{"compound": "Rb2PbZnF6", "space_group": "Fm-3m", "method": "vdW-DF", "directional harmonic mean hole mass ⟨1/mh*⟩⁻¹ [mₑ]": 0.989, "C11 [GPa]": 90.41, "C12 [GPa]": 31.31, "C44 [GPa]": 0.06}
{"compound": "MgInGaTe4", "space_group": "I-4", "method": "r²SCAN", "directional harmonic mean hole mass ⟨1/mh*⟩⁻¹ [mₑ]": 0.315, "G_Hill [GPa]": 15.66, "Hill Young's modulus EH [GPa]": 39.48, "C11 [GPa]": 40.15, "C12 [GPa]": 21.02}
{"compound": "KTe", "space_group": "Pbam", "system": "-2.4% biaxial strain in the (001) plane", "method": "r²SCAN", "longest Te bond length in the first coordination shell [Å]": 2.856, "out-of-plane strain normal to (001) [%]": 1.122}
{"compound": "K2SrSnTe4", "space_group": "I-42m", "method": "HISS+SOC", "calculated band gap [eV]": 1.88}
{"compound": "CaCu2Ga3", "space_group": "P6/mmm", "method": "HSE06", "remark": "doubtful: it includes the strain energy of another functional's geometry", "enthalpy of formation [eV per atom]": -0.33}
{"compound": "In4Al4NAs7", "space_group": "R3m", "system": "external pressure of 3 GPa", "method": "PBEsol", "frequency of the lowest Γ-point optical mode (negative values denote imaginary frequencies) [cm⁻¹]": 24.30}
{"compound": "Pb2MgSSe2", "space_group": "Imm2", "method": "vdW-DF3-opt2", "directional harmonic mean hole mass ⟨1/mh*⟩⁻¹ [mₑ]": 0.225}
{"compound": "MoRh2Al", "space_group": "P4/mmm", "method": "r²SCAN", "frequency of the lowest Γ-point optical mode (negative values denote imaginary frequencies) [cm⁻¹]": 143.0}
{"compound": "Mo2Cu", "space_group": "I4/mmm", "system": "at the lattice parameters of Mo2Al", "method": "TPSS", "density of states within about 0.2 eV of the Fermi energy [states/eV per atom]": 1.055, "average Fermi velocity [10⁵ m/s]": 2.958}
{"compound": "LaCuPb", "space_group": "P63mc", "system": "at the lattice parameters of LaAgPb", "method": "PBEsol", "frequency of the lowest Γ-point optical mode (negative values denote imaginary frequencies) [cm⁻¹]": 66.21}
{"compound": "Ca3At4I2", "space_group": "P-1", "method": "PET-MAD-S 1.6+D3(BJ) (machine-learned potential)", "average volume per atom [Å3/atom]": 41.6}
{"compound": "Y2PdCuAl4", "space_group": "Amm2", "method": "PET-MAD-S 1.6 (machine-learned potential)", "average volume per atom [Å3/atom]": 18.6}
{"compound": "potassium telluride", "space_group": "Fm-3m", "system": "under uniaxial strain of +1.5% in the [001] direction", "method": "r²SCAN", "remark": "without LO-TO splitting", "highest Γ-point phonon frequency [cm⁻¹]": 113}
{"compound": "LuTi2Ga4", "space_group": "I4/mmm", "system": "under uniaxial strain of +3.6% in the [001] direction", "method": "vdW-DF-cx", "calculated band gap [eV]": 0.00}
{"compound": "GaAl5PAs5", "space_group": "P3m1", "system": "+2.4% biaxial strain in the (0001) plane, other dimensions held", "method": "r²SCAN", "remark": "without LO-TO splitting", "highest Γ-point phonon frequency [cm⁻¹]": 428}
{"compound": "B4As3P", "space_group": "P-43m", "method": "PBEsol", "enthalpy of formation [eV per atom]": -0.12}